First-principles data

Task: estimate the PBEsol ΔSCF on r²SCAN+rVV10 geometries result for a Mo atom (in ClMoO2; bonded to 2 O and Cl, and to 2 O of the surface) of reacted MoO2Cl2 (split into ClMoO2 (on O and Y) and Cl (on Y)) on adsorbate-free Y2O3(111) in the bixbyite structure (adsorption density 0.52 nm⁻²) (remark: its lab check passed, but had no case like this; its calibration, in a metal, may not carry over; other products may be lower; less sure, as electrons probably drifted into a level that the hole pulls down; functionals disagree widely; less sure for a transition metal in a compound).
Answer: core-level Mo 3d5/2 binding energy (from the vacuum level of the adsorbate-free surface, calibrated to one measured line) 236.29 eV

Task: estimate the ωB97M-V//PBE0-D3(BJ) result for the gas-phase reaction Mg(OiPr)2 → MgH(OiPr) + Me2CO (remark: not checked against measurements).
Answer: reaction enthalpy at 298 K 149.2 kJ/mol, Gibbs energy of reaction at 298 K and 1 bar 99 kJ/mol, Gibbs energy of reaction at 500 K and 1 bar 63 kJ/mol and Gibbs energy of reaction at 700 K and 1 bar 27 kJ/mol

Task: estimate the ωB97X-D3(BJ) result for gaseous Nb(OEt)4⁻ (singlet, anion of: tetraethoxoniobium).
Answer: zero-point energy 7.615 eV

Q: What does ωB97M-V//r²SCAN+rVV10 give for the reaction [C2H3O2]* + Ru(chd)(CO)3 → [C2H3O2]Ru(chd)(CO)2* + CO (Ru(chd)(CO)3 = tricarbonyl(1,3-cyclohexadiene)ruthenium) at a full inhibitor layer of acetic acid (bound by AcOH + OH* → C2H3O2* + H2O; 3.4 per nm²), less one molecule per cell, on OH-terminated amorphous SiO2 (4.1 OH nm⁻²) (lateral cell area: 1.45 nm²) (remark: not checked against measurements; one patch of a glass that a learned potential made; the slab has a lower form)?
A: The reaction energy (from the separated reactants to the adsorbed products) is 0.41 eV and the reaction energy (from the separated reactants to the separated products) is 0.66 eV.

Q: What does DFT (r2SCAN) give for an O atom (bonded to 1 In, 1 Ga and 2 Zn at 1.87 to 2.19 Å) in amorphous InGaZnO4 of low density (5.24 g/cm³) (defect-free, quenched sample 2) (remark: such values missed their lab check; a learned potential made the glass)?
A: The quadrupole coupling C_Q of ¹⁷O is -2.32 MHz and the field-gradient asymmetry η is 0.42.

Task: estimate the harmonic transition-state theory on RPBE//rev-vdW-DF2 result for the reaction C2H5* → CH3CH* + H* on Si-terminated ZrSi2(021) (axes c < a < b).
Answer: log10 of the forward rate constant in s⁻¹ (200 °C) 2.2, log10 of the forward rate constant in s⁻¹ (300 °C) 4.0, log10 of the forward rate constant in s⁻¹ (400 °C) 5.4 and log10 of the backward rate constant in s⁻¹ (300 °C, per site at unit coverages) 6.8

Q: What does HSE06 on r²SCAN geometries give for an O atom (bonded to 4 Zn; 2.48 Å from the defect) at an O vacancy holding two H (charge +2; as one H on metal and a hydroxyl; the missing O was bonded to 1 In, 1 Ga and 2 Zn; nearest metals Ga at 1.7 Å, Zn at 2.1 Å, Zn at 2.3 Å, In at 2.8 Å and Ga at 3.5 Å) in amorphous In-Ga-Zn oxide (In:Ga:Zn = 1:3:2) (remark: such values missed their lab check; a learned potential made the glass)?
A: The quadrupole coupling C_Q of ¹⁷O is 3.18 MHz.

Task: estimate the r²SCAN+rVV10 result for Ta/1T-TiS2 monolayer with one upper-face S monovacancy (one Ta atom, no substrate) (remark: not checked against measurements; the atom pulls one of the sheet's from its place; a trap on the path costs more to leave; from below, a trap on the path costs more to leave; assumes that the spin changes freely).
Answer: barrier to pass through the sheet from where it lands (from above) 1.30 eV and barrier to pass through the sheet from where it lands (from below) 1.01 eV

Q: What does rev-vdW-DF2//r²SCAN+rVV10 give for the removal of one surface atom as RuCl4(g) on initially clean RuAl(110) after adsorption of 12.0 Cl atoms per nm² (lateral cell area of 1.00 nm²) (remark: not checked against measurements; a rebuilt layer, which a real surface needn't reach; an upper bound; r2SCAN+rVV10's magnetism here may be an artefact)?
A: The removal energy (at the easiest site found, with any ligands taken from the surface) is 5.63 eV.

Task: estimate the DFT (PBEsol) result for tetragonal yttrium dicarbide (r²SCAN geometry).
Answer: product ρλ of resistivity and mean free path (constant mean free path, along a) 12.0 ×10⁻¹⁶ Ω m², product ρλ of resistivity and mean free path (constant mean free path, along c) 8.25 ×10⁻¹⁶ Ω m² and product ρλ of resistivity and mean free path (constant mean free path, from the conductivity's mean over directions) 10.4 ×10⁻¹⁶ Ω m²

Task: estimate the r²SCAN-D4//ωB97X-D3(BJ) result for the product complex for the gas-phase ligand-exchange reaction HfF4 + SiH2Cl2 → HfClF3 + SiH2ClF (S = 0) (remark: not checked against measurements).
Answer: enthalpy at 298 K relative to the separated reactants -57.7 kJ/mol

Q: What does LAK on r²SCAN geometries give for an O atom (bonded to 1 Ga and 2 Zn; 2.85 Å from the defect) at interstitial H (charge +1; as a hydroxyl; nearest metals Zn at 2.4 Å, Zn at 2.5 Å, Zn at 2.5 Å, Zn at 2.6 Å and Zn at 2.6 Å) in amorphous Ga-Zn oxide (Ga:Zn = 1:5) (remark: such values missed their lab check; a learned potential made the glass)?
A: The quadrupole coupling C_Q of ¹⁷O is 4.20 MHz.

Q: What does r²SCAN+rVV10 give for zinc blende Ga0.75Sc0.25N with La on 8.33% of the cation sites (stress-free, one quasi-random Ga32Sc12La4N48 cell) (remark: not checked against measurements)?
A: The lattice constant a is 4.668 Å.

Q: What does ωB97M-V//ωB97X-D3(BJ) give for BH2(CF3)⁻(g) → BH(CF3)⁻(g) + H(g) (remark: not checked against measurements; a ground state's spin is unsure)?
A: The dissociation energy at 0 K is 4.35 eV.

Q: What does r²SCAN ΔSCF on r²SCAN+rVV10 geometries give for a surface Zr atom (bonded to 6 O and H; 0.9 Å below the adsorbate-free surface's top heavy atom) beside reacted B2H6 (rearranged) on bare monoclinic ZrO2(-111) (coverage 0.75 per nm²) (remark: its lab check passed, but had no case like this; other products may be lower; less sure for a transition metal in a compound)?
A: The core-level Zr 3d5/2 binding-energy shift (relative to the substrate's own line) is 0.02 eV, the initial-state part of the Zr 3d5/2 shift (relative to the substrate's own line) is -0.02 eV and the final-state (screening) part of the Zr 3d5/2 shift (relative to the substrate's own line) is 0.04 eV.

Q: What does RPBE-D3//r²SCAN+rVV10 give for EtSH adsorbed on hydroxylated wurtzite ZnO(0001), with 5.6 bridging OH per nm² (coverage 0.92 per nm², reacted: split into C2H5S (on Zn) and H (on O), 1 S-H bond opened) (remark: not checked against measurements; the slab has an unscreened polarization field; other products may be lower)?
A: The reactive adsorption energy from the gas (negative if exothermic) is -1.99 eV.

Task: estimate the r²SCAN+rVV10 result for a cluster of 4 In atoms on the 2×1-reconstructed Si(100) surface with one H adsorbed on each dimer atom (energetically best mounded or standing shape).
Answer: shortest In-In distance within the cluster 2.93 Å, shortest distance to a surface H atom 2.15 Å, net Bader charge on the cluster 0.50 e, net Hirshfeld spin moment on the cluster 0.0 μB and adhesion energy against the free cluster frozen in this shape (positive if bound) 1.19 eV

Task: estimate the DFT (r2SCAN) result for polar o-HfO2 with 9.38% of the cations replaced by Mg and 4.69% of the O sites left vacant as compensation (zero stress, single Hf29Mg3O61 SQS, single domain, axis 1 ∥ long axis, axis 3 ∥ P (fluorite reference)) (remark: not checked against measurements).
Answer: piezoelectric constant e31 -0.43 C/m², piezoelectric constant e32 -0.89 C/m², piezoelectric constant e15 0.09 C/m² and piezoelectric constant e24 0.82 C/m²

Q: What does RPBE//rev-vdW-DF2 give for RuCl3 on the (0001) surface of ruthenium (remark: the same calculation in rev-vdW-DF2 missed its lab check on binding energies; some starts fell apart, so it may be short-lived)?
A: The harmonic free energy of adsorption at 10 Pa (200 °C) is -1.89 eV, the harmonic free energy of adsorption at 10 Pa (300 °C) is -1.60 eV and the harmonic free energy of adsorption at 10 Pa (400 °C) is -1.33 eV.

Task: estimate the ωB97X-D3(BJ) result for the reactant complex of the gas-phase reaction Al(CH3CH(CH3)O)(CH3)2 + Si(CH3)(OSiH3)3 → Al(CH3)3 + Si(OSiH3)3(OCH(CH3)2) (singlet; second reactant: a molecular model of a methyl; surface modeled: a low-k organosilicate).
Answer: Si-O distance (bond that the reaction forms) 1.88 Å and Si-O Mayer bond order (bond that the reaction forms) 0.64

Task: estimate the rev-vdW-DF2 result for an ordered monolayer of the phosphonic acid C2H7O3P (R-PO(OH)2 → RPO3H* + ½ H2, R = ethyl) on bare Cu(100) (remark: not checked against measurements; a small difference, which magnifies errors).
Answer: reaction energy per added molecule (on going from 3.94 to 4.51 per nm², negative if favourable) -1.9 eV

Q: What does r²SCAN on PBEsol geometries give for N atoms randomly occupying interstitial sites in cubic CoSi (cobalt monosilicide) [P213] (N_defects/N_sites = 3.1/100)?
A: The density of states at the Fermi level is 0.22 states/(eV atom).

Task: estimate the DFT (r2SCAN) result for wz-AlN with a cation-site B concentration of 8.33% ((0001)-oriented film at -1% biaxial strain, single Al44B4N48 special quasirandom structure, monodomain) (remark: the same calculation in r2SCAN+rVV10 missed its lab check).
Answer: piezoelectric constant d33,f of a clamped film (along its normal) 2.62 pm/V

Task: estimate the DFT (r2SCAN) result for an O atom (bonded to 3 In; 2.86 Å from the defect) at an O vacancy holding one H (charge +1; as H on metal; the missing O was bonded to 3 In; nearest metals In at 2.1 Å, In at 2.2 Å, In at 2.4 Å, In at 3.1 Å and In at 3.2 Å) in a-InGaZnO (In:Ga:Zn = 4:2:3) (remark: not checked against measurements; a learned potential made the glass; without the cell's charged background, about 0.2 eV higher per unit of positive charge; with the core hole its sign may differ).
Answer: initial-state O 1s binding-energy shift (relative to its element's mean in the defect-free film) -0.15 eV and initial-state O 1s binding-energy shift (relative to the same atom without the defect) 0.18 eV

Task: estimate the rev-vdW-DF2 with spin-orbit coupling result for 2L PtSe2 with antiparallel AbC-AcB stacking order (compressive normal stress of 4 GPa across the layers, letters run bottom to top, capital letters denote anions) (remark: not checked against measurements).
Answer: mean electrostatic potential at the upper layer's atoms minus the lower's 108.3 mV

Task: estimate the HSE06 on r²SCAN geometries result for heavily F-doped ZnO (P6₃mc) at a doping level of 8.8×10²⁰ cm⁻³ (2.08% of O replaced) (neutral dopants arranged periodically, fixed undoped r2SCAN cell, without spin-orbit interaction) (remark: not checked against measurements).
Answer: Fermi level above the conduction band edge 1.026 eV

Task: estimate the optB88-vdW//rev-vdW-DF2 result for adsorbed CHCHCH on the Si-terminated (111) surface of CoSi2 at a preadsorbed Si coverage of 16.1 atoms nm⁻² (simulation cell of 1.12 nm² in the surface plane) (remark: the same calculation in rev-vdW-DF2 missed its lab check on clean surfaces).
Answer: formation energy (against CH4(g) and H2(g)) 3.66 eV and change in adsorption energy from the clean surface (positive if weaker) 0.43 eV

Q: What does r²SCAN+rVV10//rev-vdW-DF2 give for the reaction CH3N(CH2)CH2CH2N(CH3)CH3* → CH3N(CH)CH2CH2N(CH3)CH3* + H* on Al/Co-terminated CoAl(110) (remark: not checked against measurements; the slab's lower magnetic state isn't used)?
A: The reaction energy (each species adsorbed separately) is -0.50 eV.

Task: estimate the DFT (PBEsol) result for monoclinic (P21/c) Hf0.5Zr0.5O2 with Lu on 6.25% of the cation sites and Ta on 6.25% of the cation sites (stress-free, one quasi-random Hf14Zr14Lu2Ta2O64 cell) (remark: not checked against measurements).
Answer: mean optical permittivity 5.15

Task: estimate the DFT (r2SCAN) result for β-Ga2O3 (C2/m) with substitutional Ti_Ga at a concentration of 3.2×10²¹ cm⁻³ (8.33% of Ga sites) (ordered neutral dopants, site CN = 6 (O neighbors), undoped-host lattice (r2SCAN), w/o SOC) (remark: the same calculation in HSE06 missed its lab check; the band is ill-defined, so it's taken as rigid; dopant states pin the Fermi level, so the carrier count is an estimate).
Answer: Fermi level above the valence band edge 3.504 eV and rise of the absorption edge 0.540 eV

Task: estimate the RPBE result for the (431) twin boundary in θ-CuAl2 (remark: not checked against measurements).
Answer: grain boundary energy 0.417 J/m²

Task: estimate the DFT-LDA result for cation–anion co-doped tetragonal HfO2 (P42/nmc) with Nb on 3.12% of cation sites and N on 1.56% of anion sites (cell and ions relaxed to zero stress, single Hf31NbO63N SQS cell) (remark: not checked against measurements).
Answer: mean optical permittivity 5.33